Computed values

rhombohedral Al4MnPd2 (R-3m), constrained to the MnNi2Al4 lattice / GGA-PBEsol / N(E) within ~0.2 eV of E_F: 0.600 states/eV per atom / near-E_F spin polarization: -62.08 % / maximum local spin moment: 1.441 Bohr magnetons / E_MAE (easy axis > 0): -0.014 meV/atom / uniaxial magnetocrystalline anisotropy constant K_u (positive for easy axis): -0.165 MJ/m³ / element-resolved orbital moment for the most magnetic element: 0.055 Bohr magnetons
tetragonal KSbSe2 (P4/mbm) / GGA-PBEsol / N(E) within ~0.2 eV of E_F: 0.648 states/eV per atom / elastic stiffness coefficient c11: 36.34 GPa / elastic stiffness coefficient c12: 3.21 GPa / elastic stiffness coefficient c13: 6.52 GPa / elastic stiffness coefficient c33: 85.61 GPa / elastic stiffness coefficient c44: 0.80 GPa
rhombohedral AuNi2Sn4 (R-3m), under biaxial strain of +3.6% in the (11-20) plane, other dimensions fixed / GGA-PBEsol / N(E) within ~0.2 eV of E_F: 0.416 states/eV per atom / energy relative to the unstrained structure: 32.52 meV/atom / average in-plane stress (tensile positive): 6.768 GPa
hexagonal CuEu4PdZn2 (P-6m2) / BEEF-vdW (remark: doubtful) / N(E) within ~0.2 eV of E_F: 0.901 states/eV per atom
orthorhombic IrLaLu5Se2 (Amm2) / GGA-PBEsol / N(E) within ~0.2 eV of E_F: 0.717 states/eV per atom / Voigt–Reuss–Hill shear modulus: 32.92 GPa / polycrystalline Young's modulus (Hill): 84.59 GPa / Poisson's ratio ν_H in the Hill approximation: 0.285 / longitudinal sound speed in the polycrystalline material: 3.171 km s⁻¹ / polycrystalline shear wave velocity: 1.739 km s⁻¹
rhombohedral PPb (R-3m) / vdW-DF-C09 / N(E) within ~0.2 eV of E_F: 0.372 states/eV per atom / average Fermi velocity: 6.024 10⁵ m/s
orthorhombic SnTi3 / r²SCAN / N(E) within ~0.2 eV of E_F: 0.881 states/eV per atom
Fe7Ni3 (C2/m), +1% uniaxial strain along [001] / GGA-PBEsol / N(E) within ~0.2 eV of E_F: 1.170 states/eV per atom / near-E_F spin polarization: -12.95 % / maximum local spin moment: 2.372 Bohr magnetons / energy relative to the unstrained structure: 0.258 meV/atom / stress along the uniaxial loading direction (positive for tension): 1.185 GPa